DFT results

According to GGA-PBEsol, CaTlSbI4Br2 in C2 has a hole effective mass mh* harmonically averaged over directions of 1.530 m_0, a G_Hill of 4.67 GPa, a Young's modulus (Voigt–Reuss–Hill average) of 12.62 GPa, a ν (Hill average) of 0.352 and a longitudinal wave velocity of the polycrystalline aggregate of 2.084 km s⁻¹. At the N12-SX level, KNa2Au3SbAs in R3m shows a hole effective mass mh* harmonically averaged over directions of 0.170 m_0 and a mixing energy relative to KNa2Au3As2 and KNa2Au3Sb2 in the R-3m structure of 4.561 meV atom⁻¹. According to OFR2, LiBa2AgP2 in P-6m2 has a hole effective mass mh* harmonically averaged over directions of 0.180 m_0. At the r²SCAN level, BiAlF6 in R-3 (remark: doubtful) shows a hole effective mass mh* harmonically averaged over directions of 7.361 m_0. At the LMBJ level, Sr2SeH2 in I4/mmm (remark: doubtful) shows a hole effective mass mh* harmonically averaged over directions of 1.041 m_0. According to LMBJ, magnesium metagermanate in P21/m (remark: doubtful) has a hole effective mass mh* harmonically averaged over directions of 4.195 m_0. At the DFT-LDA level, Na2GaI3 in Immm shows a hole effective mass mh* harmonically averaged over directions of 0.500 m_0. At the HLE16 level, Sr5Se4Te in Immm shows a hole effective mass mh* harmonically averaged over directions of 0.695 m_0.